At the DFT-r2SCAN level, Na6MgH8 [Fm-3m] shows a distance between the nearest magnesium and hydrogen atoms of 2.01 Å and a distance between the nearest sodium and hydrogen atoms of 2.35 Å. At the r²SCAN+rVV10 level, NaCaHgBi [F-43m] shows a distance between the nearest calcium and mercury atoms of 3.29 Å, a distance between the nearest sodium and bismuth atoms of 3.29 Å and a distance between the nearest sodium and mercury atoms of 3.29 Å. At the r²SCAN+U level, Ra2MnPuO6 [Fm-3m] shows a distance between the nearest manganese and oxygen atoms of 1.96 Å, a distance between the nearest plutonium and oxygen atoms of 2.23 Å and a distance between the nearest radium and oxygen atoms of 2.97 Å. According to r²SCAN+rVV10, Ca<sub>2</sub>CdBiP [Cmc2<sub>1</sub>] has a distance between the nearest cadmium and phosphorus atoms of 2.64 Å, a distance between the nearest calcium and phosphorus atoms of 2.83 Å and a distance between the nearest cadmium and bismuth atoms of 2.98 Å. At the DFT-r2SCAN level, CaMg<sub>2</sub>Ga<sub>2</sub> [I4/mmm] shows a closest Ga–Ga contact distance of 2.44 Å, a distance between the nearest magnesium and gallium atoms of 2.79 Å and a distance between the nearest calcium and gallium atoms of 3.31 Å. According to DFT-r2SCAN, Sc<sub>3</sub>RhIn<sub>2</sub>AlGe<sub>2</sub> [Amm2] has a distance between the nearest rhodium and aluminum atoms of 2.52 Å, a distance between the nearest aluminum and germanium atoms of 2.60 Å, a distance between the nearest indium and germanium atoms of 2.69 Å, a distance between the nearest scandium and rhodium atoms of 2.74 Å and a distance between the nearest scandium and germanium atoms of 2.89 Å. At the DFT-r2SCAN level, Bi<sub>7</sub>Cu<sub>4</sub>S<sub>12</sub> [C2/m] shows a distance between the nearest copper and sulfur atoms of 2.22 Å and a distance between the nearest bismuth and sulfur atoms of 2.60 Å. According to DFT-r2SCAN, Sc2Ir5Si3 [Cmc21] has a distance between the nearest iridium and silicon atoms of 2.33 Å, a distance between the nearest scandium and silicon atoms of 2.67 Å and a distance between the nearest scandium and iridium atoms of 2.80 Å.